orthorhombic BiLa3O4Br4 in No. 25
functional: DFT-HSE06
computed minimum direct band gap: 4.65 eV

rhombohedral PrLi2IBr2 in No. 160
functional: r2SCAN+rVV10
crystal density: 4.97 g/cm³
energy above the convex hull of competing phases: 53 meV per atom

Ra2P2S6 in P-1
functional: r2SCAN+rVV10
crystal density: 4.51 g/cm³
cohesive energy Ec: 4.26 eV per atom

tetragonal Na11Te4F3 in No. 119
functional: DFT-r2SCAN
static dielectric constant ε0: 9

BaRhSb2 in Cmcm
functional: r2SCAN+rVV10
crystal density: 7.44 g/cm³
energy above the convex hull of competing phases: -10 meV per atom
cohesive energy Ec: 4.30 eV per atom
DOS at EF: 0.43 per eV per atom

tetragonal GaZnPt2 in No. 123
functional: DFT-r2SCAN
crystal density: 15.09 g/cm³
energy above the convex hull of competing phases: 55 meV per atom
DOS at EF: 0.22 per eV per atom

hexagonal barium hexagallate in No. 186
functional: DFT-r2SCAN
net magnetic moment μ: 0.0 μB/atom

hexagonal InZr4C2S in No. 187
functional: DFT-r2SCAN
net magnetic moment μ: 0.0 μB/atom